Computed values

compound; symmetry; functional; remark; mixing energy relative to SnSe₂ and SnS₂ in the R3̄m structure [meV/atom]
Sn4Se7S; R3m; SCAN+rVV10; -; 3.170
SnSeS; P2/m; DFT-HSE06; doubtful: it includes the strain energy of another functional's geometry; 6.627